First-principles data

the reaction SiCl2(CH3)2* → SiCl2CH3* + CH3* on Ru(0001) was studied in harmonic transition-state theory on optB88-vdW//rev-vdW-DF2 (remark: the same calculation in rev-vdW-DF2 missed its lab check on barriers; the path may rise further; only an estimate, as no saddle converged; further bonds break past the saddle), where its log10 of the forward rate constant in s⁻¹ (200 °C) equals 9.2, its log10 of the forward rate constant in s⁻¹ (300 °C) equals 9.7, its log10 of the forward rate constant in s⁻¹ (400 °C) equals 10.0, its log10 of the backward rate constant in s⁻¹ (300 °C, per site at unit coverages) equals -0.4 and its log10 of the reaction probability per collision from the gas (300 °C) equals -0.5. Within harmonic transition-state theory on r2SCAN+rVV10//rev-vdW-DF2, SiCl2F2* → SiClF2* + Cl* on the Si-terminated TaSi2(10-12) surface (remark: the same calculation in rev-vdW-DF2 missed its lab check on barriers) is found to have a log10 of the forward rate constant in s⁻¹ (200 °C) of 4.7, a log10 of the forward rate constant in s⁻¹ (300 °C) of 6.0, a log10 of the forward rate constant in s⁻¹ (400 °C) of 6.9, a log10 of the backward rate constant in s⁻¹ (300 °C, per site at unit coverages) of -1.9 and a log10 of the reaction probability per collision from the gas (300 °C) of -7.4. *CH3NCH + *O → *CH3NC + *OH on Mo(111) was studied in harmonic transition-state theory on optB88-vdW//rev-vdW-DF2 (remark: the same calculation in rev-vdW-DF2 missed its lab check on barriers), where its log10 of the forward rate constant in s⁻¹ (200 °C, per site at unit coverages) equals 5.1, its log10 of the forward rate constant in s⁻¹ (300 °C, per site at unit coverages) equals 6.4, its log10 of the forward rate constant in s⁻¹ (400 °C, per site at unit coverages) equals 7.3 and its log10 of the backward rate constant in s⁻¹ (300 °C, per site at unit coverages) equals 8.2. the reaction cyclo[CCH(O)CH2CH2CCHCH2CH2]* → cyclo[CCH(O)CH2CH2CCHCH2CH]* + H* on Rh(111) was studied in harmonic transition-state theory on r2SCAN+rVV10//rev-vdW-DF2 (remark: the same calculation in rev-vdW-DF2 missed its lab check on barriers; the slab's lower magnetic state isn't used), where its log10 of the forward rate constant in s⁻¹ (200 °C) equals 11.1, its log10 of the forward rate constant in s⁻¹ (300 °C) equals 11.5, its log10 of the forward rate constant in s⁻¹ (400 °C) equals 11.8 and its log10 of the backward rate constant in s⁻¹ (300 °C, per site at unit coverages) equals 6.7. the dissociation step *CH3OH → *CH3 + *OH on the (211) facet of Ir was studied in harmonic transition-state theory on RPBE//rev-vdW-DF2, where its log10 of the forward rate constant in s⁻¹ (200 °C) equals -3.4, its log10 of the forward rate constant in s⁻¹ (300 °C) equals -0.6, its log10 of the forward rate constant in s⁻¹ (400 °C) equals 1.4, its log10 of the backward rate constant in s⁻¹ (300 °C, per site at unit coverages) equals -10.8 and its log10 of the reaction probability per collision from the gas (300 °C) equals -14.8. Within harmonic transition-state theory on RPBE//rev-vdW-DF2, SiN* dissociation to N* and Si* on the Al-terminated Al3Ti(110) surface is found to have a log10 of the forward rate constant in s⁻¹ (200 °C) of 7.6, a log10 of the forward rate constant in s⁻¹ (300 °C) of 8.5, a log10 of the forward rate constant in s⁻¹ (400 °C) of 9.1 and a log10 of the backward rate constant in s⁻¹ (300 °C, per site at unit coverages) of 8.1. the reaction Co(CH3CH(CH2)CH3)Cl* → Co(CH3C(CH2)CH3)Cl* + H* on Al/Co-terminated CoAl(110) was studied in harmonic transition-state theory on rev-vdW-DF2 (remark: this method missed its lab check on barriers; the program warned about an electronic state; the barrier may be too low, as DFT didn't follow the whole path; the saddle is mainly another motion than the bond's breaking), where its log10 of the forward rate constant in s⁻¹ (200 °C) equals 10.0, its log10 of the forward rate constant in s⁻¹ (300 °C) equals 10.5 and its log10 of the forward rate constant in s⁻¹ (400 °C) equals 10.9. the fragmentation of surface-bound Mo(NH)(OH) into surface-bound Mo(NH) and OH on the (001) face of beta-Mo2N terminated by molybdenum and nitrogen was studied in harmonic transition-state theory on r2SCAN+rVV10//rev-vdW-DF2 (remark: the same calculation in rev-vdW-DF2 missed its lab check on barriers; the program warned about an electronic state), where its log10 of the forward rate constant in s⁻¹ (200 °C) equals -4.0, its log10 of the forward rate constant in s⁻¹ (300 °C) equals -1.0, its log10 of the forward rate constant in s⁻¹ (400 °C) equals 1.1 and its log10 of the backward rate constant in s⁻¹ (300 °C, per site at unit coverages) equals 11.3.